PET-OMat-S+D3(BJ) (machine-learned potential) run on BiSbSTe₂ [C2/m] finished: volume = 30 A^3/atom
MACE-MPA-0 (machine-learned potential) run on Pb₂SSe [Pmm2] finished: volume = 29 A^3/atom
DFT-LDA run on MgZn₃O₄ (magnesium zinc oxide) [Pm] finished: volume = 12 A^3/atom
MACE-MPA-0 (machine-learned potential) run on SiGeO₄ [Cmmm] finished: volume = 9 A^3/atom
GGA-PBE run on ZrSnO₄ (zirconium tin oxide) [I4₁/a] finished: volume = 12 A^3/atom
GGA-PBE run on intermetallic Fe₇Co₅Pt₂ [Cmmm] finished: volume = 12 A^3/atom
BLYP run on Ag₄OF [P2/m] finished: volume = 16 A^3/atom
GGA-PBEsol run on Ag6AsPS8 [Pm] finished: volume = 21 A^3/atom
MACE-MPA-0 (machine-learned potential) run on intermetallic Ta₃Co₈Al [C2/m] finished: volume = 12 A^3/atom
GGA-PBEsol run on Nb3N5 [Cmcm] finished: volume = 13 A^3/atom
AM05 run on intermetallic Al₃Ni₂ [R3̄m] finished: volume = 13 A^3/atom
PET-OMat-S (machine-learned potential) run on intermetallic MnGa [P2₁3] finished: volume = 14 A^3/atom